* Ca2Rh (space group C2/m): DFT (r2SCAN) interband ε2 (0.5 eV) 32, interband ε2 (0.75 eV) 25, interband ε2 (1 eV) 22, interband ε2 (1.25 eV) 19, interband ε2 (1.5 eV) 17, interband ε2 (2 eV) 13
* Ba3Zn4Ga4 (space group Immm): DFT (r2SCAN) interband ε2 (3 eV) 11, interband ε2 (5 eV) 5.1
* Sr3PtZn (space group P21/m): DFT (r2SCAN) interband ε2 (0.5 eV) 48, interband ε2 (0.75 eV) 25, interband ε2 (1 eV) 18, interband ε2 (1.25 eV) 15, interband ε2 (1.5 eV) 12, interband ε2 (2 eV) 7.1
* LaZnSi2 (space group I41/amd): DFT (r2SCAN) interband ε2 (0.5 eV) 74, interband ε2 (0.75 eV) 51, interband ε2 (1 eV) 43, interband ε2 (1.25 eV) 41, interband ε2 (1.5 eV) 37, interband ε2 (2 eV) 22